{"compound": "InGaAl2N4", "space_group": "Amm2", "system": "O substituting for N (next to 2 Al and 2 Ga), 1 in 32", "method": "PBEsol", "energy of substitution [eV]": -1.2}